First-principles data

r2SCAN gives the (100) surface of ErZn12 (I4/mmm) (ending in half a plane of Zn over ErZn4) a work function of 4.34 eV.
HSE06 predicts that P on Si's site next to P on Si's site in 3C-SiC (F-43m) has a binding energy (positive if they attract) (Fermi level at the valence band's top) of -0.48 eV, a binding energy (positive if they attract) (Fermi level at mid-gap) of -0.48 eV, a binding energy (positive if they attract) (Fermi level at the conduction band's bottom) of -0.48 eV and a binding energy (positive if they attract) (between neutral defects) of -0.48 eV.
r2SCAN gives a neutral oxygen-site vacancy in orthorhombic SrRuO₃ (C222₁) (8c position, (x, y, z) = (0.24, 0.41, 0.72), oxygen-rich environment) a unrelaxed formation energy of 3.73 eV and a change of net moment of 0.4 μB.
r²SCAN with HSE06 band edges predicts that antisite phosphorus on the germanium sublattice in chalcopyrite CdGeP₂ (I4̄2d) (in the growth regime where the defect forms most readily) has a formation energy with Fermi level at valence band top (charge +1) of 0.00 eV, a formation energy with Fermi level at valence band top (charge 0) of 1.46 eV and a formation energy with Fermi level at valence band top (charge -1) of 2.95 eV.
r²SCAN+rVV10 gives AgCrP2Se6 (C2) an exfoliation energy of 16.9 meV/Å², an exfoliation energy of 59 meV/atom, a layer ionisation energy of 5.72 eV and a layer electron affinity of 4.54 eV.
HSE06 predicts that the (111) surface of BaLa2Cr2TiO9 (Cmmm) (ending in O (out of BaTiO) over half a plane of O, LaCr (out of LaCrO) and 2 O, from the bulk band edges) has an ionization potential of 6.10 eV.
r²SCAN with HSE06 band edges gives magnesium substituting for gallium in rhombohedral CdGa₄As₄S (R3m) (3a position (0, 0, 0.6), optimal growth conditions for forming this defect) a formation energy with Fermi level at valence band top (charge 0) of 1.29 eV and a formation energy with Fermi level at valence band top (charge -1) of 1.33 eV.
RPA+ on HSE06's orbitals predicts that arsenic interstitial migration in BN (zinc-blende, singly negative) (remark: this method missed its lab check) has a migration barrier (in all three dimensions) of 6.87 eV.
r²SCAN with HSE06 band edges predicts that a hydrogen interstitial defect in monoclinic Sr₃B₂S₆ (C2/c) (in the growth regime where the defect forms most readily) has a formation energy with Fermi level at valence band top (charge +1) of 0.03 eV and a formation energy with Fermi level at valence band top (charge -1) of 2.89 eV.
r2SCAN gives an orthorhombic Y₃SbO₇(011) slab (Cmcm) (top layer O, then 2 O) an outer atoms move out from slab middle (O) of -0.03 Å.
r2SCAN predicts that the (100) surface of CaMn4Al8 (I4/mmm) (ending in CaAl4 over Al) has a work function of 3.98 eV.
HSE06 gives O vacancy in AlTaO4 (Pbcn) (site 8d at 0.23 0.19 0.08) (remark: further charges may be stable) a transition level above valence band (+2/+1) of 3.84 eV, a transition level below conduction band (+2/+1) of 1.12 eV, a transition level above valence band (+1/0) of 4.14 eV and a transition level below conduction band (+1/0) of 0.82 eV.
r²SCAN with HSE06 band edges gives a native selenium interstitial in trigonal ordered ZnSe₀.₅S₀.₅ (P3m1) a transition level above valence band (+1/0) of 0.48 eV, a transition level below conduction band (+1/0) of 2.18 eV, a transition level above valence band (0/-2) of 2.43 eV and a transition level below conduction band (0/-2) of 0.23 eV.
r2SCAN predicts that a self-trapped electron in Cu2MgSnS4 (I-42m) (remark: no self-trapped carrier was found) has a trapping energy of 0.00 eV.
r2SCAN predicts that a random solid solution of Rh₀.₂₅₄Pd₀.₇₄₆ (Fm3̄m) has a mean sizes of spin moments in atomic spheres (Pd) of 0.47 μB and a mean sizes of spin moments in atomic spheres (Rh) of 1.34 μB.
r2SCAN gives a L21 Pd₂MnSn(100) slab (top layer a half layer of Pd, then MnSn) a surface energy of 1.46 J/m².